First-principles data

Within r²SCAN, NbMgO₃ (No. 2) is found to have a bulk modulus B0 of 169 GPa.
Within r²SCAN, MoZrSc₂N₄ (121) (No. 2) is found to have a workfunction of 2.40 eV.
Within r²SCAN, ZrHf₂C₂N (No. 194) is found to have a theoretical density of 10.88 g/cm3, a decomposition energy ΔEd (compound minus competing phases) of 52 meV/atom, a cohesive energy of 7.76 eV/atom and a DOS at the Fermi level of 0.14 per eV per atom.
Within r2SCAN+U, Mo₈IrSc₇O₃₂ (No. 3) is found to have a theoretical density of 5.41 g/cm3 and a decomposition energy ΔEd (compound minus competing phases) of 47 meV/atom.
AlZnMgNaTe₄ (No. 7) was studied in r²SCAN, where its bulk modulus B0 equals 35 GPa.
Within r²SCAN, Al₁₈Mo₂Mg₃ (No. 227) is found to have a calculated band gap Eg of 0.00 eV.
Zn₄KP₃ (101̄7) (No. 166) was studied in r²SCAN, where its surface energy equals 0.52 J m⁻².
The (101) surface of Ba3BN3 (P4/mmm) was studied in r²SCAN, where its surface energy equals 0.59 J m⁻².
Within r2SCANh, SnAs (No. 55) is found to have a ΔHf of -0.07 eV/atom.
Within r2SCAN+rVV10, Na6Bi2O (C2/c) is found to have a bulk modulus B0 of 23 GPa.
Within r²SCAN, La₂BC (No. 12) is found to have a theoretical density of 5.15 g/cm3, a decomposition energy ΔEd (compound minus competing phases) of 6 meV/atom, a cohesive energy of 5.82 eV/atom and a DOS at the Fermi level of 0.63 per eV per atom.
YB₃O₆ (No. 60) was studied in r²SCAN, where its magnetic moment equals 0.00 μ_B/atom.